Task: estimate the r2SCAN+D3(BJ) result for HfH2S2 (C2/m) (on the lattice of HfH2Se2).
Answer: B0 13 GPa

Q: What does GW (G0W0 from PBEsol) give for Ta3NbO10 (Cm, #8)?
A: The theoretical band-gap energy is 3.2 eV.